Computed values

fluorinated α-Al2O3(0001), with 15.3 F per nm², reaction Al* + 3 F* + 3 SiCl4(g) → Al vacancy + AlCl3(g) + 3 SiFCl3(g) at a top Al atom (originally bonded to 3 O and 3 F), 1.37 nm² cell by rev-vdW-DF2//r2SCAN+rVV10 (remark: r2SCAN+rVV10 missed its lab check on which materials etch) => overall reaction energy per atom removed 3.29 eV
amorphous SiO2 with 1.4 free OH per nm², ligand transfer O* + SF4 → O-SF3* + F*, which hands F to a top Si atom (originally bonded to 4 O), 1.45 nm² cell by HSE06-D3(BJ)//r2SCAN+rVV10 (remark: not checked against measurements; one patch of a glass that a learned potential made; the site is in a strained three-membered ring; the surface is metastable, as it has a lower form) => intrinsic activation energy (relative to the adsorbed reactant) 0.69 eV, transition-state energy relative to the separated reactants 0.24 eV, overall energy barrier (largest energy rise from any state to any later state) 0.69 eV
rutile TiO$_2$ with 6 Ti replaced by Ge in a supercell of 8 formula units, one quasi-random cell, stress-free, space group Imm2, the ideal rutile cell's axes a ≤ b, single domain at 0 K and fixed strain by r2SCAN+rVV10 with PBEsol's Born charges and ε∞ (remark: this method missed its lab check; undoped rutile TiO2 comes out much too soft) => differential permittivity along b averaged over fields from −1 to +1 MV/cm 41.9, P(1 MV/cm) − P(0) along b 3.62 μC cm⁻², energy-storage density W at E = 1 MV/cm (E ∥ b) 1.77 J/cm³
heavily Ga-doped 4H-SiC (P6_3mc) with 2.78% substitution on the Si sublattice (1.3×10²¹ cm⁻³), periodic neutral impurity centers of 3m symmetry, hexagonal site with a first shell of 4 C, pristine r2SCAN lattice vectors, non-SOC calculation by LAK on r2SCAN geometries (remark: not checked against measurements; another form is close in energy, and other methods may prefer it; the mass is rough, as the band is strongly mixed) => folding-corrected band slope dE/dk at the Fermi surface relative to the undoped band's 0.92
WH + H⁺ + 2e⁻ channel in the electron ionization of gas-phase WH$_2$ by PBE0-D3(BJ)//ωB97X-D3(BJ) (remark: not checked against measurements) => reaction threshold energy from thermochemistry at 0 K 16.39 eV
gaseous SiHFClI⁻, doublet, anion of: chlorofluoroiodosilane by ωB97X-D3(BJ) => Hirshfeld ρ$_s$(H) 0.04, Hirshfeld ρ$_s$(F) 0.03, Hirshfeld ρ$_s$(Cl) 0.14, Hirshfeld ρ$_s$(I) 0.25
a-In–Ga–Zn–O with cation ratio In:Ga:Zn = 2:2:1, In atom (bonded to 6 O at 2.07 to 2.61 Å), pristine structure from quench run 8 by LAK on r2SCAN geometries (remark: such values missed their lab check, which had only other elements; a learned potential made the glass) => C_Q (e²qQ/h) of ¹¹⁵In -141 MHz
β-Ga2O3 (C2/m) with Si on 4.17% of the Ga sites (1.6×10²¹ cm⁻³), periodic array of neutral dopants, site beside 4 O, at the undoped r2SCAN lattice, site symmetry m, no spin-orbit coupling by HSE06 on r2SCAN geometries (remark: not checked against measurements) => change in energy with doping of the lowest level arising from valence band edge splitting -0.075 eV, lowest-sublevel spectral weight of the split valence band edge E$_v$ 35 %, dopant-induced energy shift of the second-lowest-lying state split from the valence-band edge -0.009 eV, weight of the second-lowest split VBM level in the spectral function 53 %
a-In–Ga–Zn–O with cation ratio In:Ga:Zn = 3:1:2, O atom (bonded to 1 In, 1 Ga and 2 Zn at 1.90 to 2.48 Å), pristine structure from quench run 5 by r2SCAN with semicore states (remark: such values missed their lab check; a learned potential made the glass) => ¹⁷O quadrupole coupling C_Q (eQV_zz/h) 3.38 MHz
bare Ru(0001) substrate, ordered monolayer of the thiol C12H26S (R-SH → RS* + ½ H2, R = dodecyl), 3.97 molecules/nm², 1 per cell by rev-vdW-DF2 (remark: this kind of calculation missed its lab check) => monolayer height, measured from the uncoated surface's highest atom to the molecules' highest atom with H omitted 12.7 Å
anatase TiO$_2$, substitutional Fe on the Ti site, charge 0, spin 2, about D2d symmetry, nucleus: Ti with 6 O at 1.89 to 2.01 Å, 3.78 Å from the atom with the most spin, mean of 4 alike by HSE (remark: not checked against measurements; the sign means little, as η is near 1) => ⁴⁷Ti quadrupolar coupling constant -6.69 MHz, η$_Q$ 0.93
perovskite SrTiO3 with 4 La for Sr and 4 Ga for Ti in 8 formula units, one quasi-random cell, stress-free, space group P1, pseudocubic axes a ≤ b ≤ c by GGA-PBEsol (remark: the same calculation in r2SCAN+rVV10 missed its lab check; the cell is polar, so this may be a frozen ferroelectric's response; omits the quantum motion that keeps real SrTiO3 non-polar) => polar soft-mode frequency ω$_{SM}$ along a 116 cm-1, frequency of the b-polarised soft phonon 126 cm-1, soft phonon frequency for polarization along c 101 cm-1, soft-mode fraction of the ionic dielectric constant along a 0.17, fraction of the b-axis ionic permittivity due to the soft mode 0.12, ratio of the soft-mode dielectric strength to the ionic permittivity along c 0.12